DFT results

We ran DFT-PBE on GaAl6As7 (space group Cm) and found that its calculated maximum bandgap in the neighbourhood of the Fermi energy is 1.193 eV and its calculated gap between the highest occupied and lowest unoccupied levels is 1.193 eV.

When Ca-site Na in infinite-layer CaCuO2 (substituted fraction x = 1/8) is calculated with DFT-PBE (remark: doubtful: it includes the strain energy of another functional's geometry), the substitution energy E_sub is 3.80 eV.

We ran DFT-PBE on Si-site Ga (11-fold site) in Ni7Si4 (space group P-6m2, no. 187) (25% Ga doping) (remark: doubtful: the average over energy may be far from the value at the Fermi level itself, and can even change the other way) and found that its average DOS within approximately ±0.4 eV of the Fermi level is 0.537 states/eV per atom.

When CdMg3Zn2Se6 (space group P3m1, no. 156) is calculated with SevenNet-0 (machine-learned potential), the C44 is 13.81 GPa, the maximum zone-centre phonon frequency ω_max of the modelled cell is 279.5 cm^-1 and the enthalpy of mixing ΔH_mix from the P3m1 end members CdZn5Se6 and CdMg5Se6 is 8.579 meV per atom.

When MgZnO2 (space group R-3m) is calculated with DFT-PBE, the volume per atom is 9.9 A^3/atom.

We ran DFT-PBE on Ru2GaP (space group P21, no. 4) (remark: doubtful) and found that its VRH shear modulus G is 82.14 GPa, its polycrystalline Young's modulus (Hill) is 213.0 GPa, its Hill-averaged Poisson ratio is 0.296, its polycrystalline P-wave velocity is 5.617 km s⁻¹, its isotropic aggregate VS is 3.022 km s⁻¹ and its θD^el is 417.0 K.

We ran DFT-PBE on HfSiC2 (space group R3m, no. 160) and found that its ΔEf is -0.06 eV per atom.

Experimentally, Al2O3 (phase not stated) has an electron affinity of 1 eV. When θ-aluminum(III) oxide(100) surface (space group C2/m, no. 12) (5.8 Å thick film) is calculated with DFT (LDA), the CBM depth below vacuum is 2.75 eV.

When NbRu2Al (space group Fm-3m, no. 225) is calculated with DFT-PBE, the average DOS within approximately ±0.4 eV of the Fermi level is 0.124 states/eV per atom.

In experiments on undoped BaSe (NaCl type, Fm-3m), the band gap is 3.42 eV (single crystal, 2 K, indirect, X conduction band to Γ valence band). We ran HSE03 on the neutral Se vacancy in barium monoselenide (space group I4/mmm, no. 139) (32-atom simulation cell, -0.75% equibiaxial strain parallel to (001)) and found that its calculated maximum bandgap in the neighbourhood of the Fermi energy is 1.356 eV, its calculated gap between the highest occupied and lowest unoccupied levels is 0.000 eV and its largest atomic spin magnetic moment is 0.042 μ_B.

We ran HSE06@PBE on a (110) thin film of cadmium(II) telluride (thickness t ≈ 12 Å) and found that its calculated direct band gap is 1.867 eV.

We ran WC on GeSiO4(110) surface (space group C2221, no. 20) (10.0 Å thick film) (remark: doubtful: it includes the strain energy of another functional's geometry) and found that its surface energy per unit area is 0.94 J/m^2.